Simulation summary

[r2SCAN+rVV10] Ca₂H₃I (P3̄m1): E_f = -0.97 eV per atom
[r2SCAN] In₂GeSe (101) (P4̄m2): E_surf = 0.60 J m-2
[r2SCAN+rVV10] ZnCuAgGeTe₄ (101) (I4̄): E_surf = 0.48 J m-2
[r2SCAN] Bi₄Ba₈O₁₇ (Cm): volume per atom = 18.0 Å3/atom
[r2SCAN] CuHfSi₂ (P4/nmm): density = 8.23 g/cm^3, E_hull (compound itself excluded from the hull) = 9 meV/atom, cohesive energy = 5.39 eV per atom, electronic density of states at the Fermi level N(E_F) = 0.34 per eV per atom
[r2SCAN] Mg₄Na₃KF₁₂ (Pm): net spin moment = 0.00 μB/atom
[r2SCAN] Cd₈AgMg₂ (102) (P4/mmm): work function φ = 3.86 eV
[HSE06] aluminum arsenite (AlAsO₃) (Pnma): net spin moment = 0.00 μB/atom
[r2SCAN] Al₂Sr₃P₄ (C2/c): modulus of elasticity in shear = 33 GPa, Young's modulus = 83 GPa
[r2SCAN+rVV10] Sb₃AsTe₆ (P2₁/m): density = 5.96 g/cm^3, E_hull (compound itself excluded from the hull) = 42 meV/atom, cohesive energy = 2.70 eV per atom
[HSE06] pyroxene-type GaBiO₃: theoretical band-gap energy = 3.10 eV
[derived from DFT (r2SCAN)] GaZn₃AgS₅ (P1): r²SCAN bandgap before the G₀W₀ correction = 2.22 eV